DFT results

Within MACE-MPA-0 (machine-learned potential), substitutional B on the Si site (BSi) (site 2 of 2) in Ge₆Si [Cm] (1 of 6 replaced) is found to have a substitution energy of 1.32 eV.
Within PBE+D3(BJ), substitutional S on the Se site (SSe) (site 3 of 4) in Bi₃Sb₃Se₄Te₅ [P1] (1 of 8 replaced) is found to have a substitution energy of -0.02 eV.